| Formula | Theory | Result |
|---|---|---|
| CrB-type YGe | r2SCAN | density of states within about 0.4 eV of the Fermi level 0.472 states/eV per atom; highest zone-centre vibration of the computed cell 207.5 cm⁻¹ |
| fluorite-type AuIn2 | PBEsol | density of states within about 0.4 eV of the Fermi level 0.331 states/eV per atom |